Computed values

Crystal	Space group	System	Method	Remark	Result
hexagonal NbN	P-6m2, no. 187	Sc impurity, element-rich limits at μ_i = μ_i(pure element) or where a vacancy formation energy reaches zero, other compounds neglected	RPBE on r2SCAN geometries	the same calculation in r2SCAN missed its lab check	Nb-rich equilibrium activation enthalpy of diffusion via V_Nb, with its most stable site as the zero of energy 5.50 eV; equilibrium E_a for Nb-vacancy-assisted diffusion from the ground-state site, N-rich 3.59 eV
Nb2N	P-31m	dissolved Y, rich limits set by the pure elements or spontaneous vacancies, ignoring other compounds	RPBE on r2SCAN geometries	the same calculation in r2SCAN missed its lab check	Nb-rich equilibrium activation enthalpy of diffusion via V_Nb, with its most stable site as the zero of energy 5.77 eV; equilibrium E_a for Nb-vacancy-assisted diffusion from the ground-state site, N-rich 4.55 eV
hexagonal NbSi2	P6222, no. 180	Pt impurity, element-rich limits at μ_i = μ_i(pure element) or where a vacancy formation energy reaches zero, other compounds neglected	PBEsol on r2SCAN geometries	the same calculation in r2SCAN missed its lab check; this route is in doubt	Nb-rich equilibrium activation enthalpy of diffusion via V_Nb, with its most stable site as the zero of energy 10.14 eV; equilibrium E_a for Nb-vacancy-assisted diffusion from the ground-state site, Si-rich 6.48 eV